Computed values

OH-functionalized amorphous SiO2 at 4.1 OH/nm², etch step (*O)3SiF + CH3F(g) → (*O)2SiF2 + *OCH3 (CH3F breaking the Si-O back bond), cleavage of the 1.63 Å bond of the Si initially coordinated by F at 1.58 Å and O at 1.60, 1.61 and 1.63 Å, cell area 1.45 nm²; r2SCAN+rVV10 (remark: one patch of a glass that a learned potential made; one site of one small amorphous model; the reference surface relaxed to a lower form; the surface is metastable, as it has a lower form); r(Si–F) (newly formed bond, product): 1.57 angstrom; r(O–C) (newly formed bond, product): 1.43 angstrom